First-principles data

According to hybrid DFT (HSE06), a GeMnPt(11$\bar{2}$0) slab in P$\bar{6}$m2 (4.2-Å-thick slab) (remark: doubtful: it includes the strain energy of another functional's geometry) has a surface formation energy of 1.18 J m⁻².

According to hybrid DFT (HSE06), a CuScSrTe$_3$(110) slab in Cmcm (12.1-Å-thick slab) has a surface formation energy of 0.49 J m⁻².

At the rVV10 level, S$_6$Se$_4$Sn$_5$ in C2/m shows an orientationally averaged effective hole mass (harmonic average) of 0.740 m_0.

According to r2SCAN-L, Br substituting for S (site 1 of 3) in LiBa2AlS4 in P21/m (1 in 16) (remark: doubtful: it includes the strain energy of another functional's geometry) has a substitution energy E$_{sub}$ of 1.39 eV.

At the hybrid DFT (HSE06) level, Sn substituting for Al (site 2 of 2) in InGa4Al2As7 in R3m (1 in 8) shows a theoretical ε(lowest unoccupied) − ε(highest occupied) of 0.000 eV.

According to r2SCAN+SOC, the V$_{\mathrm{Nb}}^{0}$ defect (4-fold site) in Ge$_2$Nb$_5$Sb in I4/mcm (periodic cell with 32 atoms) has an electronic density of states near the Fermi level (within about 0.4 eV) of 0.485 states/eV per atom.

According to r2SCAN+rVV10, the Ti$_{\mathrm{Sr}}$ defect (10-fold site) in strontium orthovanadate (Sr$_3$V$_2$O$_8$) in R$\bar{3}$m (1-in-6 replacement) has a total magnetic moment per cell of 2 Bohr magnetons and a largest single-site spin moment (m$_{max}$) of 1.347 Bohr magnetons.

According to DFT (r2SCAN), a Br$_5$In$_2$K$_3$(110) slab in I4/mmm (9.8-Å-thick slab) has an electron affinity of 2.25 eV.

At the MACE-MPA-0+D3(BJ) (machine-learned potential) level, Cs6BiSbTe6 in R3m shows a Debye temperature Θ$_D$ from the average sound velocity of 106.4 K.

According to DFT (PBEsol), the Nb$_{\mathrm{Si}}$ defect in orthorhombic beryllium silicon nitride (1-in-8 replacement) has a substitution energy E$_{sub}$ of 3.61 eV.

At the hybrid DFT (HSE06) level, the (100) surface of Co2Pd6Ni in Fmmm (3.8 Å film) (remark: doubtful: the cells may be in different spin or electronic states, so their differences needn't come from the stated change) shows a magnetic moment of 0.79 μB per atom.

According to DFT (r2SCAN), the La$_{\mathrm{Mg}}^{0}$ defect in CuGaLaMg in F$\bar{4}$3m (periodic cell with 32 atoms) has an average nearest-neighbor outward relaxation at the defect site of 0.100 angstrom and a largest atomic shift in the host crystal of 0.113 angstrom.

At the HISS level, the (100) surface of VW2GeSi5 in Fmm2 (4.5 Å film) shows an electronic density of states near the Fermi level (within about 0.2 eV) of 0.367 states/eV per atom.

According to rVV10, the V$_{\mathrm{Se}}^{0}$ defect (site 2 of 4) in Mo$_4$SSe$_4$Te$_3$ in Cm (periodic cell with 24 atoms) (remark: doubtful) has a total magnetic moment per cell of 0.123 Bohr magnetons and a largest single-site spin moment (m$_{max}$) of 0.068 Bohr magnetons.

At the DFT (PBEsol) level, the As$_{\mathrm{Se}}$ defect in Hg$_3$MgSe$_2$Te$_2$ in Cmm2 (1-in-8 replacement) shows a substitution energy E$_{sub}$ of 1.36 eV.

According to SCAN, the O$_{\mathrm{F}}$ defect in Cs$_2$F$_6$NaTl in Fm$\bar{3}$m (doped with 16.7% oxygen) has a total magnetic moment per cell of 1 Bohr magnetons and a largest single-site spin moment (m$_{max}$) of 0.811 Bohr magnetons.